DFT results

- 4H-SiC (space group P63mc), N on C's site next to interstitial N, 4H polytype, charge +1, spin 1/2, on the quasi-cubic site of C, about Cs symmetry, nucleus: Si with 1 N at 1.72 Å and 3 C at 1.84 to 1.90 Å, 2.51 Å from the atom with the most spin: hybrid DFT (HSE06) (remark: the isotropic part lacks core polarization) ²⁹Si principal hyperfine coupling constant (smallest in magnitude) -65.9 MHz, ²⁹Si principal hyperfine coupling constant (intermediate in magnitude) -65.9 MHz, ²⁹Si principal hyperfine coupling constant of largest magnitude -79.5 MHz
- bixbyite indium oxide, bismuth atom occupying an indium lattice site (Bi_In), ground-state configuration in each charge state: hybrid DFT (HSE06) (remark: not checked against measurements) ε(+/0) − Ev 1.76 eV, pressure coefficient of the (+1/0) charge transition level with respect to the valence band edge 20 meV/GPa, pressure dependence of the (+1/0) level depth below EC, d(EC − ET)/dP 17 meV/GPa
- protolytic elimination of HCl from WCl5 + HI to form WCl4I in the gas phase: ωB97X-D3(BJ) entropy of activation at 298 K with respect to the free reactants (doublet channel, 1 bar standard state) -146.3 J/(mol K), ΔE_ZPE (doublet TS minus separated reactants) -1.5 kJ/mol
- As substituting for Si at the coincidence interface of C54 TiSi2(001) with Si-terminated 3C-SiC(111), substituting on the most open Si site, one solute atom per 0.59 nm², matched at 3:7 surface cells, rotated by 10.7°, SiC strained by 1.6% and 1%, with a the shortest axis and c the longest: DFT (r2SCAN) (remark: not checked against measurements; an idealized interface, with no sites tried inside the SiC) segregation energy from substitutional solution in the TiSi2 bulk (negative when the solute is bound) 0.32 eV
- diamond cubic silicon, germanium–carbon complex (Ge_Si–C_i), charge +1, spin 1/2, about Cs symmetry, nucleus: Si with 4 Si at 2.34 to 2.36 Å, 3.31 Å from the atom with the most spin, mean of 2 alike: PBEsol on HSE06 geometries (remark: sensitive to the k-mesh) net spin within the atom's Voronoi cell 0.024 electrons
- a-Al2O3 (7.2 OH/nm²), bis(ethylcyclopentadienyl)ruthenium adsorbed on a full inhibitor layer of acetic acid (bound by AcOH + OH* → C2H3O2* + H2O; 5.4 per nm²), less one molecule per cell,, in-plane cell area 1.11 nm²: rev-vdW-DF2//r2SCAN+rVV10 (remark: not checked against measurements; includes a rearrangement of the surface; one patch of a glass that a learned potential made; the reference layer relaxed to a lower form; the slab has a lower form) adsorption energy for molecular (undissociated) adsorption, negative if favorable -0.80 eV
- bare Ru(0001) slab, reaction Ru(EtCp)(NC4H4) → C11H12NRu* + H* (by C-H scission; Ru(EtCp)(NC4H4) = (ethylcyclopentadienyl)(pyrrolyl)ruthenium), in-plane cell area 1.01 nm²: r2SCAN+rVV10 (remark: crowded by its periodic images) Bader charge of the reacting Ru atom at the transition state 0.07 e, Bader charge of the reacting C atom at the transition state -0.24 e, Bader charge of the reacting H atom at the transition state -0.01 e
- Mg at the Σ3 (112)[1-10] symmetric tilt grain boundary in bcc Mo, one solute atom per 0.73 nm²: DFT-PBEsol (remark: only its sign in r2SCAN was checked against measurements) Rice-Wang change in cleavage work per impurity atom (negative when embrittling), impurity left in place on cleavage -1.53 eV
- gaseous RhClBr2, name: dibromochlororhodium: ωB97M-V//ωB97X-D3(BJ) (remark: a ground state's spin is unsure; the ion may have a lower form) cation energy change on optimisation from the neutral molecule's geometry -0.03 eV
- InGaZnO4 in the amorphous state, O atom (neighbours Zn at 2.09 Å (which has 4 O), In at 2.10 Å (4 O), In at 2.29 Å (6 O), In at 2.34 Å (6 O); H at 2.17 Å; 2.17 Å from the defect) at interstitial H (charge 0; as H on metal; nearest metals Zn at 1.7 Å, In at 2.1 Å, In at 2.7 Å, In at 3.1 Å and Ga at 3.3 Å): LAK on r2SCAN geometries (remark: a learned potential made the glass; the structure isn't a minimum in HSE06; this form is never the stable one in HSE06) ¹⁷O isotropic hyperfine coupling constant -65.0 MHz, smallest-magnitude principal value of the ¹⁷O hyperfine tensor -33.0 MHz, principal value of A(¹⁷O) with the second-largest magnitude -34.0 MHz, largest-magnitude principal value of the ¹⁷O hyperfine tensor -126 MHz
- cubic Sc2O3 (space group Ia-3), interstitial H, charge +1, C1 symmetry, local vibrational mode: the 2nd highest of 3, a bend or wag of H across its bond to O: DFT (r2SCAN) fraction of the mode's kinetic energy localized on the defect's H atom 0.95, angle between ⟨100⟩ and the displacement of the defect H atom 24 deg
- cubic Cu (copper) (space group Fm-3m), Hf_Cu at the 1/2⟨110⟩ edge dislocation, b = 1/2⟨110⟩, line direction ⟨112⟩, slip plane (111), defect spacing of 8.7 Å along the line: DFT-PBEsol distance between Hf and its closest neighboring atom in the bulk 2.6 Å, net charge on the hafnium atom from Löwdin population analysis, in the bulk -0.68 e
- gas-phase dissociation BMeBr → BBr + CH3: PBE0-D3(BJ)//ωB97X-D3(BJ) (remark: not checked against measurements) dissociation energy at 0 K 3.11 eV
- HfSiO4 (space group I41/amd), P on Si's site, charge +1, atom: Si with 4 O at 1.62 to 1.63 Å, 3.6 Å from the defect: HSE06 ΔSCF on r2SCAN geometries (remark: such values missed their lab check; the frozen core may make Si's shifts 10 to 20% too large) Si 2p XPS chemical shift relative to the defect-free host 0.28 eV
- β-phase Si3N4 (0001) surface functionalized with NH2 at 6.0 groups/nm² and NH at 6.0 groups/nm², etch step (*N)2(*NH)TiF + HF(g) + H2O(g) → (*N)2TiF2···*NH2 + H2O(g) (HF adding across the Ti-N back bond (to *NH), with H2O as the proton's relay; Ti in place of the reacting Si atom), A_cell = 1.50 nm²: HSE06-D3(BJ)//r2SCAN+rVV10 (remark: not checked against measurements) co-adsorption energy of the two reactant molecules (negative if bound) -1.24 eV, E(separated products) − E(separated reactants) -0.85 eV, reaction energy before product desorption (relative to isolated reactants) -1.15 eV, desorption energy E_des of the volatile product 0.30 eV
- Co on W's site beside a vacancy of S in free-standing monolayer 2H-WS2: hybrid DFT (HSE06) (remark: may be a broken-symmetry spin state; such sites, shapes and spins missed their lab check) net spin magnetic moment (q = +1) 0.0 Bohr magnetons
- bare Co(0001) slab, reaction MoO2Cl2 → MoO2Cl* + Cl*, 10 Pa gas pressure, 0.84 nm² cell: transition-state theory on rev-vdW-DF2//r2SCAN+rVV10 (remark: this method missed its lab check on sticking probabilities; an upper limit; no saddle was found) base-10 logarithm of the reactive sticking coefficient, 250 °C 0.0
- non-crystalline In–Ga–Zn oxide with [In]:[Ga]:[Zn] = 1:1:4, O atom (bonded to 4 Zn at 1.95 to 2.05 Å), pristine structure from quench run 3: LAK on r2SCAN geometries (remark: such values missed their lab check; a learned potential made the glass) ¹⁷O quadrupole coupling constant (C_Q) -1.92 MHz
- a-SiO2 (4.1 OH/nm²), tricarbonyl(1,3-cyclohexadiene)ruthenium adsorbed on a full inhibitor layer of (dimethylamino)trimethylsilane (bound by SiMe3(NMe2) + H* → SiC3H9* + C2H7N; 2.8 per nm²), in-plane cell area 1.45 nm²: transition-state theory on r2SCAN+rVV10 (remark: not checked against measurements; one patch of a glass that a learned potential made; the slab has a lower form; with estimated vibrations) log10 of the molecular desorption rate constant in s⁻¹ at 150 °C 12.8
- Si0.5Ge0.5(100)-(2×1) surface with one Cl on each dimer atom, after F has replaced 0.8 Cl per nm², 1.23 nm² slab cell: r2SCAN+rVV10 (remark: from a provisional projection; one random arrangement of the alloy) ICOHP before modification, averaged over the intact back bonds to the Ge and Si neighbors of surface Si that goes on to bind 1 added F -5.27 eV, mean back-bond ICOHP after the modification step for surface silicon bearing 1 added F (intact bonds to germanium and silicon only) -5.43 eV
- surface reaction SiClOCH(CH2N(CH3)2)(CH3)(ads) → SiOCH(CH2N(CH3)2)(CH3)(ads) + Cl(ads) on δ-Ni2Si(100) (Ni termination, b < a < c setting): RPBE//rev-vdW-DF2 (remark: the barrier may be far too high, as the path may not begin at the reactant's lowest pose) Ea from the adsorbed reactant 0.58 eV
- barium-doped tetragonal ZrO2 (space group P42/nmc) with Ba on 3.12% of its cation sites and compensating vacancies on 1.56% of its O sites, lattice-matched to the polar phase's (111) plane under -2% biaxial strain, own minimum-energy orientation, cation disorder from a single Zr31BaO63 SQS: DFT-PBEsol (remark: not checked against measurements; the tetragonal cell is distorted, and is tetragonal only on average) ε∞ (mean) 5.47
- epitaxial Pd strained to the in-plane lattice of Zn(0001), 3-monolayer film: r2SCAN+rVV10 work function (WF) 5.39 eV, minimum interatomic distance between the first monolayer and substrate Zn 2.62 Å, Bader charge per atom in the first layer -0.16 e, absolute value of the Hirshfeld-projected spin moment per atom, top layer 0.00 Bohr magnetons, top-layer εd relative to EF -2.17 eV
- TiN(111) with a full monolayer of O at the next-layer N lattice sites and 1/3 ML H bonded to O, reaction O-H* + HfCl4 → O-HfCl3* + HCl, 10 Pa gas pressure, 0.93 nm² cell: transition-state theory on optB88-vdW//r2SCAN+rVV10 (remark: r2SCAN+rVV10 missed its lab check on sticking probabilities; a higher saddle may lie on the way; other bonds change too) log10(k_rev/s⁻¹) at 250 °C 6.1, base-10 logarithm of the reactive sticking coefficient, 250 °C 0.0